First-principles data

crystal & symmetry & system & theory & remark & surface energy per unit area [J/m^2] \\
\hline
monoclinic Ca2BeZn3P4 & P21/m, monoclinic & (301) facet & r²SCAN & - & 0.6 \\
rhombohedral Y2Re3Ir & R-3m, rhombohedral & (0001) facet & r²SCAN & - & 2.1 \\
rhombohedral CuAl3O6 & R-3, rhombohedral & (10-14) facet & r2SCAN+U & - & 1.7 \\
Nd2Ni2In & Immm & (112) surface, no spin & r²SCAN & - & 1.0 \\
Ge2WO2F6 & Pc & (010) surface & r2SCAN+rVV10 & perhaps lowered by a distortion & 0.4 \\
monoclinic BiTeSe4 & P2/m, monoclinic & (100) facet & optB86b-vdW & - & 0.2 \\
triclinic RbHTe2O6F2 & P1, triclinic & (010) facet & r2SCAN+rVV10 & may be polar & 0.8 \\
monoclinic Cs2CaSnI6 & P21/c, monoclinic & (10-1) facet & r2SCAN+rVV10 & perhaps lowered by a distortion & 0.3 \\
tetragonal Ca7Ta16TeO48 & I-42m, tetragonal & (110) facet & r²SCAN & may be polar & 1.3 \\
hexagonal MnMoN2 & P63/mmc, hexagonal & (10-13) facet & r²SCAN & perhaps lowered by a distortion & 2.2 \\
hexagonal Y2CuAl3 & P63/mmc, hexagonal & (10-11) facet & r²SCAN & - & 1.4 \\
monoclinic Zn7GeF16 & Pm, monoclinic & (001) facet & r2SCAN+rVV10 & - & 0.5 \\
trigonal barium zincate & P3121, trigonal & (10-10) facet & GGA-PBEsol & - & 0.9 \\
trigonal Cs2Sc6S9 & P-31m, trigonal & (0001) facet & r2SCAN+rVV10 & - & 0.3 \\
Ti13Nb4O4N15 & P-3m1 & (0001) surface & r²SCAN & - & 0.0 \\
trigonal Ta7WSi16 & P3121, trigonal & (01-12) facet & GGA-PBEsol & - & 2.4 \\
monoclinic C3AsN3F8 & C2/c, monoclinic & (201) facet & r2SCAN+rVV10 & - & 0.1 \\
triclinic CuInSi4P4 & P1, triclinic & (010) facet & r²SCAN & may be polar & 1.1 \\
orthorhombic ThRu2Be2 & Fddd, orthorhombic & (111) facet & r²SCAN & - & 1.6 \\
SnSiI8 & P213 & (211) surface & r2SCAN+rVV10 & - & 0.1 \\
hexagonal ZnRe3N6 & P63/mcm, hexagonal & (0001) facet & r²SCAN & - & 1.0 \\
rhombohedral Y2Th2UO10 & R-3m, rhombohedral & (0001) facet & r²SCAN & - & 0.9 \\
monoclinic NiZr2N3 & P21/m, monoclinic & (001) facet & r²SCAN & may be polar & 1.3 \\
hexagonal strontium chlorophosphate & P63/m, hexagonal & (10-11) facet & r²SCAN & - & 0.8 \\
hexagonal Sc4ZrC3SbHF & P63mc, hexagonal & (0001) facet & r²SCAN & - & 0.2 \\
tetragonal Cs3In2AlTe6 & I4/mcm, tetragonal & (100) facet & r2SCAN+rVV10 & - & 0.3 \\
tetragonal MgCdS2 & P41212, tetragonal & (100) facet & r2SCAN+rVV10 & - & 0.5 \\
Zr2O3 & P42/nmc & (001) surface & r²SCAN & - & 1.4 \\
Sc4GeS2 & Cmcm & (130) surface & r2SCAN+rVV10 & - & 1.1 \\
Ba2BiTaO6 & R-3 & (0001) surface & r²SCAN & - & 0.7 \\
hexagonal Cs2Au & P63/mmc, hexagonal & (10-15) facet & r2SCAN+rVV10 & - & 0.1 \\
KTaW2Te3 & P21/m & (101) surface & r2SCAN+rVV10 & - & 0.3 \\